Within DFT (r2SCAN), Ca5Pt4Ag in P4/mmm is found to have an optical dielectric constant (real part, 633 nm) of -16 and an imaginary part of the dielectric constant at a wavelength of 633 nm of 14.
TiPtZn in P-62m was studied in DFT (r2SCAN), where its optical dielectric constant (real part, 633 nm) equals -0.22 and its imaginary part of the dielectric constant at a wavelength of 633 nm equals 27.
YbAl2Ge2 in P-3m1 was studied in DFT (r2SCAN), where its optical dielectric constant (real part, 633 nm) equals 14 and its imaginary part of the dielectric constant at a wavelength of 633 nm equals 12.
ScPd6Cu5 in Cmmm was studied in DFT (r2SCAN), where its optical dielectric constant (real part, 633 nm) equals -5.1 and its imaginary part of the dielectric constant at a wavelength of 633 nm equals 23.
Within DFT (r2SCAN), HfNiCuSi2 in I-4m2 is found to have an optical dielectric constant (real part, 633 nm) of 5.0 and an imaginary part of the dielectric constant at a wavelength of 633 nm of 21.
YRu2AlC in Cmcm was studied in DFT (r2SCAN), where its optical dielectric constant (real part, 633 nm) equals -0.11 and its imaginary part of the dielectric constant at a wavelength of 633 nm equals 19.
Nb2CrSi2 in P4/mbm was studied in DFT (r2SCAN), where its optical dielectric constant (real part, 633 nm) equals 4.6 and its imaginary part of the dielectric constant at a wavelength of 633 nm equals 24.
SrRhZnGa in R3m was studied in DFT (r2SCAN), where its optical dielectric constant (real part, 633 nm) equals -4.3 and its imaginary part of the dielectric constant at a wavelength of 633 nm equals 7.8.
WPtCu in P4/nmm was studied in DFT (r2SCAN), where its optical dielectric constant (real part, 633 nm) equals -2.4 and its imaginary part of the dielectric constant at a wavelength of 633 nm equals 35.
Within DFT (r2SCAN), Y2Ag3In in Fmmm is found to have an optical dielectric constant (real part, 633 nm) of -8.1 and an imaginary part of the dielectric constant at a wavelength of 633 nm of 13.
Ni2Ge in P21/m was studied in DFT (r2SCAN), where its optical dielectric constant (real part, 633 nm) equals -6.4 and its imaginary part of the dielectric constant at a wavelength of 633 nm equals 20.
ScZr5Al6 in Immm was studied in DFT (r2SCAN), where its optical dielectric constant (real part, 633 nm) equals 0.81 and its imaginary part of the dielectric constant at a wavelength of 633 nm equals 17.